| formula | space group | functional | formation energy [eV/atom] |
|---|---|---|---|
| Mg6RhAg2 | P-3m1 | r2SCAN | -0.2 |
| C7H9Br4NTi | Aea2 | r2SCAN+rVV10 | -0.4 |
| Ca2GeTe3 | Immm | r2SCAN+rVV10 | -1.2 |
| SrUVO6 | P312 | r2SCAN+U | -3.0 |
| CaZn2(BO3)2 | P-3 | r2SCAN+rVV10 | -2.4 |
| TaNi2Al5 | I4/mmm | r2SCAN | -0.5 |
| Cs2CaHg2Se4 | C2/m | r2SCAN+rVV10 | -1.2 |
| FeZnSb2 | P-3m1 | r2SCAN | 0.1 |
| Bi2InS4F | C2/m | r2SCAN | -0.8 |
| Zr10Bi7 | P-31m | r2SCAN | -0.5 |
| Y2IrZn | Amm2 | r2SCAN | -0.7 |
| C16H10N4O4PbS2 | P2/c | r2SCAN+rVV10 | -0.3 |
| Ti14TaNb | Amm2 | r2SCAN | 0.1 |
| Sc4NiIrCu2 | R-3m | r2SCAN | -0.6 |
| Sr3Pt4Zn4 | Immm | r2SCAN | -0.8 |
| HfNb3V8 | P3m1 | r2SCAN | 0.0 |
| C12H8INO2 | Fdd2 | r2SCAN+rVV10 | 0.0 |
| NiMnSnSe3 | P21/m | r2SCAN+rVV10 | -0.5 |
| Mn3AlTe6 | Pm | r2SCAN+rVV10 | -0.5 |
| La4RuRh | C2/c | r2SCAN | -0.4 |
| Y4AuSeS2 | P2/m | r2SCAN | -1.9 |
| Li4FeW2SbO12 | P1 | r2SCAN+U | -2.1 |
| Cs2Sc2Bi2S | I4/mmm | r2SCAN+rVV10 | -1.2 |
| La3Zn2Ge2 | Immm | r2SCAN | -0.8 |